Simulation summary

Hf2Mo (I4/mmm) by HSE06 hybrid DFT => electronic density of states near the Fermi level (within about 0.2 eV) 0.990 states/eV per atom, Fermi velocity averaged over the Fermi surface 4.180 10⁵ m/s
VNbMoP3 (R3) by r2SCAN+SOC => electronic density of states near the Fermi level (within about 0.2 eV) 0.489 states/eV per atom
MgZrSb (P4/nmm) by HSE06 hybrid DFT => electronic density of states near the Fermi level (within about 0.2 eV) 0.244 states/eV per atom, Voigt–Reuss–Hill shear modulus 44.25 GPa, Young's modulus (Voigt–Reuss–Hill average) 111.2 GPa, stiffness matrix element C11 117.5 GPa, stiffness matrix element C12 56.72 GPa, stiffness matrix element C13 43.08 GPa
TiIr2In (I4/mmm) by HISS => electronic density of states near the Fermi level (within about 0.2 eV) 0.203 states/eV per atom, Fermi velocity averaged over the Fermi surface 9.268 10⁵ m/s